Calculated properties

| compound | space group | system | functional | remark | energy relative to the P42/mnm structure [meV/atom] |
|---|---|---|---|---|---|
| carbon dioxide (CO<sub>2</sub>) | P4<sub>2</sub>/mnm, #136 | started as P41212 | RPA@r2SCAN | - | 0.94 |
| carbon diselenide (CSe<sub>2</sub>) | Cmce, #64 | - | rVV10 | - | -26.73 |
| 2H-tantalum disulfide | P6<sub>3</sub>/mmc, #194 | - | optB86b-vdW | doubtful: it includes the strain energy of another functional's geometry | -175.3 |